DFT results

According to r²SCAN, La4Ga3 [R-3] has a resistivity times mean free path along worst axis of 30.0 ×10⁻¹⁶ Ω m².
At the r²SCAN level, Pd2InGe [P21/m] shows a resistivity times mean free path along worst axis of 16.9 ×10⁻¹⁶ Ω m².
According to r2SCAN+rVV10, BaSiSe3 [P21/c] has a field gradient Vzz (Ba) of -5.44 ×10²¹ V/m², a field gradient's asymmetry (Ba) of 0.76, a quadrupole coupling size (Ba) of 31.0 MHz, a highest NQR line (Ba) of 17.0 MHz, a field gradient Vzz (Si) of -3.08 ×10²¹ V/m² and a field gradient's asymmetry (Si) of 0.77.
According to r²SCAN, Sc2NiAs2 [P63/mmc] has a wavelength (dip in reflectance) of 650 nm and a reflectance (dip in reflectance) of 40 %.